Simulation summary

| Crystal | Symmetry | Case | Functional | Volume [Å³ per atom] |
|---|---|---|---|---|
| B5As2Sb3 | #44 | - | PBEsol | 16.0 |
| LaNb2Ru3 | #123 | ε_biax = +0.8% in the (100) plane | HSE06 | 18.0 |